compound & symmetry & system & functional & remark & result \\
\hline
reaction [Co(NH3)5(H2O)]³⁺ ⇌ [Co(NH3)5(OH)]²⁺ + H⁺ in aqueous solution & - & - & r²SCAN-D4/SMD//B3LYP-D4 with 12 explicit outer waters & the same calculation in ωB97M-V/SMD missed its lab check; the method's mean absolute error on like measurements is 2.6 log units & negative base-10 logarithm of the acid dissociation constant at 25 °C 0.8 \\
otherwise hydrogen-terminated Ge(001) 2x1 surface & - & reaction PH2C(CH3)3(g) → PHC(CH3)3* + H* (dissociative adsorption) at the two atoms of one dimer (bare Ge and bare Ge), cell cross-section 2.56 nm² parallel to the surface & rev-vdW-DF2//r²SCAN+rVV10 & r2SCAN+rVV10 missed its lab check on barriers & activation barrier from the adsorbed state 0.83 eV; relative energy of the transition state (zero = separated reactants) -0.44 eV; activation energy of the reverse reaction 1.07 eV \\
bond-breaking step that turns adsorbed AlH(CH3)2Cl into adsorbed Al(CH3)2Cl plus hydrogen adatom on Al/Sc-terminated Al3Sc(111) & - & - & harmonic transition-state theory on r²SCAN+rVV10//rev-vdW-DF2 & the same calculation in rev-vdW-DF2 missed its lab check on barriers & log10 of the forward rate constant in s⁻¹ at 200 °C 11.5; log10 of the forward rate constant in s⁻¹ at 300 °C 11.7; log10 of the forward rate constant in s⁻¹ at 400 °C 11.8; log₁₀(k_−1/s⁻¹), reverse step, per site with θ = 1 for each reacting adsorbate, T = 300 °C 9.4 \\
amorphous Ga-Zn oxide (Ga:Zn = 1:2) & - & Zn atom (bonded to 5 O; 3.85 Å from the defect) at an O vacancy holding two H (charge +2; as one H on metal and a hydroxyl; the missing O was bonded to 1 Ga and 3 Zn; nearest metals Ga at 1.9 Å, Zn at 1.9 Å, Zn at 2.1 Å, Zn at 2.8 Å and Zn at 3.3 Å) & DFT (r2SCAN) & not checked against measurements; a learned potential made the glass; without the cell's charged background, about 0.2 eV higher per unit of positive charge; with the core hole its sign may differ & initial-state Zn 1s binding energy relative to the average for zinc in the defect-free film -0.55 eV; Zn 1s binding energy shift without final-state effects, relative to the same atom in the absence of the defect -0.03 eV \\
the gas-phase dissociation InMe2(OH2) → InMe(OH2) + CH3 & - & - & PBE0-D3(BJ)//ωB97X-D3(BJ) & not checked against measurements & bond dissociation energy D_0 1.16 eV \\
amorphous In-Zn oxide (In:Zn = 1:1) & - & Zn atom (bonded to 4 O; 3.92 Å from the defect) at an O vacancy holding one H (charge +1; as H on metal; the missing O was bonded to 2 In and 1 Zn; nearest metals In at 2.0 Å, Zn at 2.1 Å, In at 2.2 Å, In at 3.1 Å and Zn at 3.7 Å) & LAK on r²SCAN geometries & such values missed their lab check; a learned potential made the glass & nuclear quadrupole coupling constant C_Q of ⁶⁷Zn 28.7 MHz \\
adlayer of cod on Al/Ir-terminated IrAl(110) & - & 1.79 nm² cell, cod: 1,5-cyclooctadiene & optB88-vdW//rev-vdW-DF2 & not checked against measurements & coverage-averaged adsorption energy at 0.6/nm², per adsorbate, negative when stable -1.68 eV; coverage-averaged adsorption energy at 1.1/nm², per adsorbate, negative when stable -1.56 eV; coverage-averaged adsorption energy at 1.7/nm², per adsorbate, negative when stable -1.43 eV; coverage-averaged adsorption energy at 2.2/nm², per adsorbate, negative when stable -1.38 eV; coverage-averaged adsorption energy at 2.8/nm², per adsorbate, negative when stable -1.39 eV; coverage-averaged adsorption energy at 3.4/nm², per adsorbate, negative when stable -1.15 eV \\
polar orthorhombic (Pca21) HfO2 with Ca on 6.25% of the cation sites and compensating vacancies on 3.12% of the O sites & - & zero external stress, random alloy modelled by one Hf30Ca2O62 SQS & DFT (LDA) & not checked against measurements & a lattice parameter 5.190 Å; cell parameter b 4.981 Å; c-axis lattice parameter 5.038 Å \\
a-HfO2/a-InGaZnO4 stack & - & In atom (bonded to 5 O at 2.19 to 2.35 Å and 1 Ga at 2.96 Å; 1.9 Å from the defect's centre; 4.7 Å into the amorphous InGaZnO4 from the interface) at an O vacancy (charge 0; 6.5 Å into the amorphous InGaZnO4 from the interface) in a stack & PBEsol ΔSCF on HSE06 geometries & atoms' shifts narrowly missed their lab check; one small model of the interface & In 3d BE shift vs. the same atom without the defect 0.06 eV; initial-state term of ΔEB(In 3d) relative to the same atom in the defect-free model 0.47 eV; screening part of the defect-induced In 3d core-level shift (same atom, with vs. without the defect) -0.41 eV \\
Ga5Ca3 & Cmcm & r²SCAN geometry, a < b < c setting & LAK & - & Sharvin conductance per unit area through the (001) plane 0.187 ×10¹⁵ S/m²; Sharvin conductance per unit area through the (100) plane 0.336 ×10¹⁵ S/m²; Sharvin conductance per unit area through the (010) plane 0.150 ×10¹⁵ S/m²; Sharvin conductance per unit area through the (110) plane 0.314 ×10¹⁵ S/m²; Sharvin conductance per unit area through the (101) plane 0.327 ×10¹⁵ S/m²; Sharvin conductance per unit area through the (011) plane 0.166 ×10¹⁵ S/m² \\
quartz (SiO2) & P3_221 & tin incorporated on the silicon sublattice adjacent to magnesium incorporated on the silicon sublattice, total magnetization (μB): 0 for q = 0, 1 for q = -1 & DFT (r2SCAN) & it has rearranged away from the named sites; a lower electronic state was found; such energies were too low in their lab check & vertical optical emission energy, conduction band to defect, charge 0 before capture 0.76 eV; vertical optical ionization energy, hole to the valence band, initial charge state 0 5.85 eV \\
the gas-phase dissociation Mo(EtCp)(CO)(NO)⁺ → Mo(EtCp)(CO) + NO⁺ & - & - & ωB97M-V//ωB97X-D3(BJ) & not checked against measurements; far from the other functionals; the double hybrid and the other functionals disagree & energy of dissociation at 0 K 5.72 eV \\
hydroxylated monoclinic ZrO2(-111), with 2.3 terminal OH, 2.3 bridging OH and 2.3 H2O per nm² & - & band of the bend of OH bonded to two Zr (the lower in wavenumber of 2 such; 3 modes per cell), 1.3 nm² cell & r²SCAN+rVV10 & such values missed their lab check in r2SCAN+rVV10 & ω_harm (lowest mode of the band) 744 cm⁻¹; highest harmonic normal-mode frequency within the band 753 cm⁻¹ \\
amorphous phase of In-Ga-Zn-O with 1:3:2 cation stoichiometry & - & O atom (bonded to 2 In, 1 Ga and 1 Zn at 1.85 to 2.41 Å), no defects, quench #5 & HSE06 on r²SCAN geometries & such values missed their lab check; a learned potential made the glass & ¹⁷O QCC (C_Q) 2.80 MHz \\
Si-terminated bare CoSi2(111) surface (outermost trilayer Si-Co-Si) & - & surface Co atom (bonded to 7 Si, and to Br of the adsorbate; 0.5 Å below the adsorbate-free surface's top heavy atom; one of 2 alike) beside reacted Br2 (split into 2 × Br (on Co and Si)), surface coverage 0.91 nm⁻² & RPBE ΔSCF on r²SCAN+rVV10 geometries & its lab check passed, but had no case like this; its calibration, in a metal, may not carry over; other products may be lower & Fermi-referenced Co 2p3/2 XPS binding energy calibrated to a single measured peak 778.29 eV \\
ZrCl4 on a Si(100)-(2×1) slab whose dimer atoms each carry one Cl & - & undissociated, 0.85 molecules/nm² & r²SCAN+rVV10 & - & E_def(surface) 0.00 eV; deformation energy of the adsorbate 0.01 eV; interaction energy between the distorted adsorbate and distorted surface -0.35 eV; ΔEc,nl on adsorption (nonlocal dispersion term) -0.25 eV; change in zero-point energy upon adsorption 0.01 eV; largest harmonic wavenumber of the adsorbed species 423 cm⁻¹ \\